First-principles data

According to GGA-PBEsol, a neutral Cd interstitial in ZnCd3S4 in P-43m (32-atom cell, from the pure elements) has a ΔEf of 2.49 eV.
At the GGA-PBEsol level, InGaN2 in No. 166 shows a mean atomic volume of 11.0 Å^3/atom.
When Si0.5Ge0.5 (alloy, amorphous) is measured, the optical gap is 1.43 eV (film, hydrogenated a-Si,Ge:H, about 50 at.% Ge, magnetron sputtered, Tauc plot). According to HSE, wurtzite SiGe in P63mc has a calculated E_gap of 0.98 eV.
According to RPBE, a neutral Mg vacancy in Mg in Fm-3m (27-atom cell) has a DOS near EF (about ±0.4 eV) of 0.515 states/eV per atom.
At the rVV10 level, Zr substituting for Hf (6-fold site) in Hf2S2SeTe in P3m1 (1 in 8) shows a DOS near EF (about ±0.4 eV) of 0.215 states/eV per atom.
At the DFT-LDA level, selenium-site arsenic (AsSe) (next to 3 Ge) in SnGeSe2 in No. 31 (1 of 16 replaced) shows a substitution energy of 1.12 eV.
At the GGA-PBEsol level, a neutral iron monovacancy (VFe) in Fe2Li2CS in No. 99 (pure-element reservoirs, 24-atom supercell) shows a ΔEf of 1.10 eV.
At the GGA-PBE level, AlAg(11-20) surface in No. 166 (5.9 Å thick film) shows a DOS near EF (about ±0.2 eV) of 0.316 states/eV per atom.
According to PBE+D3(BJ), a sheet of Bi4S3Te3 in C2/m (2 layers) has an ionization energy of 5.10 eV.
At the DFT-LDA level, O substituting for N in delta-WN in P-6m2 (under +0.8% of biaxial strain in the (0001) plane, 12.5% O) shows a DOS near EF (about ±0.4 eV) of 0.486 states/eV per atom.
According to PBE+D3(BJ), a free-standing 2D crystal of TiS2 in No. 164 (3 monolayers) (remark: doubtful) has a DOS near EF (about ±0.2 eV) of 0.146 states/eV per atom.
According to RPBE, delta-TiN(001) surface (6.4 Å thick film) has a DOS near EF (about ±0.2 eV) of 0.396 states/eV per atom.
At the DFT-LDA level, antifluorite Li2S(111) surface (16.4 Å thick film) shows an ionization energy of 4.79 eV.
At the GGA-PBEsol level, VTl3SeS3 in No. 160 shows a crystallographic density Dx of 6.637 g/cc, an average nearest-neighbor distance ⟨dNN⟩ of 2.487 Å, an a of 10.44 Å, a unit-cell parameter c of 6.675 Å, a mean nearest-neighbour distance of Se of 2.292 Å and a mean nearest-neighbour distance of S of 2.142 Å.
According to vdW-DF-cx, the (100) surface of rutile-type PdF2 in P42/mnm (7.2 Å film) has a DOS near EF (about ±0.2 eV) of 0.788 states/eV per atom.
At the PET-MAD-S 1.6 (machine-learned potential) level, the (001) surface of HfSn in P213 (11.2 Å film) shows a surface energy per unit area of 1.41 J/m².
At the EAM (force field) level, Co9MoTa2 in No. 166 shows a mean atomic volume of 12.2 Å^3/atom.
According to GGA-PBEsol, a neutral silicon monovacancy (VSi) (site 3 of 4) in GeSi4C4Sn in No. 8 (supercell size: 30 atoms) has an average nearest-neighbor outward relaxation at the defect site of -0.004 Å and a maximum host-atom displacement of 2.926 Å.
According to GGA-PBEsol, the (010) surface of Hg2SSe in Cm (6.4 Å film) has an average nearest-neighbor distance ⟨dNN⟩ of 2.523 Å, a separation of the film's two opposite outermost atomic planes of 4.653 Å and a min. internuclear distance of 2.429 Å.
According to GGA-PBE, TiSiO4(010) surface in No. 65 (6.2 Å thick film) has an electron affinity χ of 6.37 eV.
At the SevenNet-0 (machine-learned potential) level, CoPdSi2 in P21 shows a K0 of 181 GPa.
According to r²SCAN, zinc-blende FeN(110) surface (16.2 Å thick film) (remark: doubtful) has a surface energy per unit area of 1.79 J/m².
At the PET-MAD-S 1.6 (machine-learned potential) level, a neutral In vacancy in rock-salt InP in Fm-3m (32-atom cell, In-rich) shows a ΔEf of 2.70 eV.
At the SCAN level, a neutral boron monovacancy (VB) in B2Te5 in No. 87 (supercell of 28 atoms, under tellurium-rich conditions) (remark: doubtful: it includes the strain energy of another functional's geometry) shows a ΔEf of 1.38 eV.